Simulation summary

Calculations on the reaction Si-CH3 + CH3OH → Si-OCH3 + CH4 of one molecule with one Si-CH3 bond in amorphous Si$_{36}$N$_{22}$C$_{28}$H$_{54}$ (SiCN:H, [H] = 39 at.%) (at one 1.86 Å bond picked for a low product, with the attacked Si bonded to 1 H, 2 N and 1 C, and the leaving C to 3 H and 1 Si at angles of 105°, 107° and 120° to the bond, in the product) with r2SCAN+rVV10 (remark: the glass is a bond-switching model) yield a Bader charge of the attacked Si of 3.02 e and a Bader charge of the molecule's O of -1.41 e.
Calculations on the reaction Si-O + H2 → Si-H + H-O of one molecule with one Si-O bond in organosilicate glass (SiCOH) with two methyl groups to three Si (modelled as Si27C18O45H54) (at one 1.64 Å bond picked as typical, with the attacked Si bonded to 3 O and 1 C, and the leaving O to 2 Si at an angle of 134° to the bond, with the molecule beside it, before it reacts) with r2SCAN+rVV10 (remark: the glass is a bond-switching model) yield a Bader charge of the attacked Si of 3.15 e, a Bader charge of the leaving O of -1.64 e, a Bader charge of the molecule's attacking H of 0.00 e and a Bader charge of the transferred H of 0.00 e.